A defect pair of a C vacancy and a S substitutional on C in 4H-SiC (4H polytype, charge +1, spin 1/2, on the hexagonal site of C and the quasi-cubic site of C, about Cs symmetry, nucleus: C with 4 Si at 1.85 to 1.89 Å, 1.89 Å from the atom with the most spin, mean of 2 alike) was studied in DD-PBE0 on HSE06 geometries, where its ¹³C isotropic hyperfine parameter a_iso equals 6.02 MHz, its anisotropic ¹³C HFC A_aniso (A∥ = A_iso + 2A_aniso) equals 1.98 MHz and its Voronoi spin population of the atom equals 0.018 electrons. Within PBEsol on HSE06 geometries, O on C's site next to O on C's site in C [Fd-3m] (charge -1, spin 1/2, about Cs symmetry, nucleus: C with 3 C at 1.46 to 1.47 Å, 4.36 Å from the atom with the most spin) is found to have a ¹³C isotropic hyperfine parameter a_iso of 50.9 MHz, an anisotropic ¹³C HFC A_aniso (A∥ = A_iso + 2A_aniso) of 21.9 MHz and a Voronoi spin population of the atom of 0.189 electrons. Within PBEsol on HSE06 geometries, C on Ge's site next to S on Ge's site in diamond-cubic Ge [Fd-3m] (at the measured lattice, charge +1, spin 1/2, about C3v symmetry, nucleus: C with 3 Ge at 1.99 to 2.00 Å, part of the defect and with the most spin) is found to have a ¹³C isotropic hyperfine parameter a_iso of 45.5 MHz, an anisotropic ¹³C HFC A_aniso (A∥ = A_iso + 2A_aniso) of 30.8 MHz and a Voronoi spin population of the atom of 0.359 electrons. Within PBEsol on HSE06 geometries, a defect pair of a Sr substitutional on Hf and a C substitutional on O in ordered Hf0.5Zr0.5O2 [Pc] (polar orthorhombic phase, Hf and Zr in alternate (001) planes, charge +1, spin 1/2, on the O site with 2 Hf and 2 Zr at a mean 2.19 Å, about C1 symmetry, nucleus: C with 2 O at 1.38 to 1.39 Å, 1 Zr at 2.28 Å and 2 Hf at 2.36 to 2.75 Å, part of the defect and with the most spin) (remark: this charge is never the stable one) is found to have a ¹³C isotropic hyperfine parameter a_iso of 52.4 MHz, an anisotropic ¹³C HFC A_aniso (A∥ = A_iso + 2A_aniso) of 55.0 MHz and a Voronoi spin population of the atom of 0.506 electrons.